transition-state theory on PBEsol with r2SCAN+rVV10's prefactor predicts that a single Cu adatom on Cu(111) at +3% biaxial strain (remark: not checked against measurements; only a scale, as the barrier is under 3 kT) has a hopping rate per path in the easiest direction at 25 °C of 1.6e+11 s⁻¹, a hopping rate per path in the easiest direction at 100 °C of 2.7e+11 s⁻¹, a hopping rate per path in the easiest direction at 250 °C of 4.8e+11 s⁻¹ and a hopping rate per path in the easiest direction at 400 °C of 6.7e+11 s⁻¹.
transition-state theory on PBEsol with r2SCAN+rVV10's prefactor predicts that a single Mo adatom on Ru(0001) covered by one pseudomorphic Pd layer (remark: not checked against measurements; functionals disagree on its spin; the added element's arrangement is assumed) has a hopping rate per path in the easiest direction at 25 °C of 7.9e+09 s⁻¹ and a hopping rate per path in the easiest direction at 100 °C of 2.2e+10 s⁻¹.